Calculations on the reaction O-H* + Ru(EtCp)2 → O-Ru(EtCp)* + EtCpH (Ru(EtCp)2 = bis(ethylcyclopentadienyl)ruthenium) at a full inhibitor layer of trimethoxy(propyl)silane (bound by Si(nPr)(OMe)3 + H* → SiC5H13O2* + CH4O; 2.3 per nm²) on hydroxylated monoclinic ZrO2(-111), with 4.5 bridging OH per nm² (1.33 nm² cell, gas at 10 Pa) with transition-state theory on optB88-vdW//r2SCAN+rVV10 (remark: not checked against measurements; from a constrained structure, not a true saddle; with estimated vibrations) yield a Arrhenius activation energy of the reaction from the adsorbed state (250 °C) of 4.64 eV, a log10 of the rate constant of the reaction from the adsorbed state in s⁻¹ (250 °C) of -32.2 and a log10 of the reaction probability per collision (250 °C) of -43.7.
With r2SCAN+rVV10//rev-vdW-DF2, we obtain for Al-terminated θ-CuAl2(001) with an adlayer of I atoms (in-plane cell area 1.46 nm²) (remark: not checked against measurements) a mean formation energy per adsorbate (0.7 per nm², against I2(g)) of -1.77 eV, a mean formation energy per adsorbate (1.4 per nm², against I2(g)) of -1.88 eV, a mean formation energy per adsorbate (2.7 per nm², against I2(g)) of -1.87 eV, a mean formation energy per adsorbate (4.1 per nm², against I2(g)) of -1.87 eV, a mean formation energy per adsorbate (4.8 per nm², against I2(g)) of -1.86 eV and a mean formation energy per adsorbate (5.5 per nm², against I2(g)) of -1.83 eV.
With LAK + defect scattering theory, we obtain for F at an interstitial site (F(i)) in dinickel silicide (space group Pnma) (remark: not checked against measurements) a residual resistivity in the dilute limit (averaged over directions) of 24.6 μΩ cm per at.%.
Calculations on a Si monovacancy (VSi) in hafnium disilicide (space group Cmcm) with r²SCAN (remark: this method missed its lab check on diffusion in compounds) yield an effective formation energy (stoichiometric crystal at 300 °C) of 0.63 eV.
With r2SCAN ΔSCF on r2SCAN+rVV10 geometries, we obtain for a Si atom (bonded to 3 H and C, and to 2 Cu of the surface) of intact adsorbed SiH3Me on uncovered (111) face of copper (adsorption density 1.14 nm⁻²) (remark: its lab check passed, but had no case like this) a core-level Si 2p3/2 binding energy (from the Fermi level, calibrated to one measured line) of 100.17 eV.
With r²SCAN, we obtain for Na on Si's site in α-quartz SiO2 (space group P3221) a local moment on the Na atom (charge 0, in its PAW sphere) of 0.00 μB.
With LAK with a full core hole on r2SCAN geometries, we obtain for the O atom (of those within 4 Å) whose 1s level changes most at an O vacancy (charge +2) in amorphous indium gallium zinc oxide with an atomic ratio of In:Ga:Zn = 1:1:4 (remark: such values missed their lab check; a learned potential made the glass; some sites include a lasting rearrangement of the glass) a shift of the onset of the O K-edge absorption (relative to the same atom without the defect, mean over 16 sites) of -0.22 eV, a shift of the onset of the O K-edge absorption (relative to the same atom without the defect, lowest of 16 sites) of -1.04 eV, a shift of the onset of the O K-edge absorption (relative to the same atom without the defect, highest of 16 sites) of 0.52 eV, a scatter (1σ) of the shift of the onset of the O K-edge absorption (over 16 sites) of 0.45 eV, a shift of the onset of the O K-edge absorption (relative to the same atom without the defect, mean over the 4 sites where it's bonded to 1 In, 1 Ga and 1 Zn) of -0.36 eV and a shift of the onset of the O K-edge absorption (relative to the same atom without the defect, mean over the 3 sites where it's bonded to 4 Zn) of -0.15 eV.
Calculations on Si on N's site next to interstitial H in beta-Si3N4 (space group P63/m) (charge +1, spin 1/2, on the N site with 3 Si at a mean 1.74 Å, about Cs symmetry) with r2SCAN on HSE06 geometries (remark: this charge is never the stable one) yield a net spin on all the H atoms of 0.00 electrons, a net spin on all the N atoms of 0.40 electrons and a net spin on all the Si atoms of 0.60 electrons.
With rev-vdW-DF2//r2SCAN+rVV10, we obtain for the etch step COF2(g) → COF (on 1 Ga and 1 O) + F (on 2 Zn) (COF2 breaking its C-F bond) on amorphous InGaZnO4 (bare surface) (simulation cell of 1.16 nm²) (remark: not checked against measurements; one patch of a glass that a learned potential made) a reaction energy (from the separated reactants to the product) of -1.51 eV.
Calculations on Mo(C6H6)(CO)3(a) → Mo(CO)3(a) + C6H6(a) on the molybdenum (110) surface with optB88-vdW//rev-vdW-DF2 (remark: this method puts whole depositions too far uphill) yield a reaction energy (each species adsorbed separately) of -0.61 eV.
Calculations on the reaction O3* → O2* + O* on Ru(0001) precovered with 5.9 O per nm² (1.02 nm² cell) with r2SCAN+rVV10//rev-vdW-DF2 (remark: the same calculation in rev-vdW-DF2 missed its lab check on clean surfaces' barriers; no saddle, as the path falls straight to the products; a reactant or product has no intact minimum) yield an energy of the proposed path's top above the separately adsorbed products of 2.70 eV and an energy of the proposed path's top relative to the gas-phase reactant of -3.50 eV.
With ωB97M-V//ωB97X-D3(BJ), we obtain for the gas-phase dissociation WOF4(OMe2) → WOF3(OMe2) + F (remark: not checked against measurements) a bond dissociation energy at 0 K of 5.05 eV.
With PBEsol on r2SCAN geometries, we obtain for [001](110) slip in IrAl (space group Pm-3m) (3% out-of-plane tensile strain, with work against the resulting constant stress counted in the energy) (remark: not checked against measurements) a unstable stacking fault energy (relaxed only along the normal) of 1197 mJ/m².
With r2SCAN + harmonic transition-state theory, we obtain for diffusion of interstitial F in trimolybdenum silicide (space group Pm-3n) (p(F2) = 1 bar, dilute-solution approximation, compound formation neglected) (remark: not checked against measurements) a log10 of the permeability in atoms/(m s) (100 °C) of -14.1, a log10 of the permeability in atoms/(m s) (400 °C) of 0.2 and a log10 of the permeability in atoms/(m s) (800 °C) of 6.9.
Calculations on SiI2N(CH3)2 adspecies on the Si termination of tetragonal WSi2(112) with RPBE//rev-vdW-DF2 (remark: the same calculation in rev-vdW-DF2 missed its lab check) yield a formation energy (against CH4(g), NH3(g), SiH4(g), HI(g) and H2(g)) of 0.30 eV.
With PBE0-D3(BJ), we obtain for gaseous CHCl3 a C-H distance (centre to ligand) of 1.084 Å, a C-Cl distance (centre to ligand) of 1.759 Å, an intrinsic atomic orbital charge on the central C of -0.15 e and a Bader charge on the central C of 0.40 e.